Computed values

When Se on O's site in ZrSiO4 [I41/amd] is calculated with r2SCAN (remark: this charge state isn't settled), the Q_Bader(Se), q = -2 is -0.99 e.